Computed values

K3InP2 (potassium indium phosphide) (space group Ibam, orthorhombic) was studied in HSE06, where its calculated least direct gap equals 1.66 eV.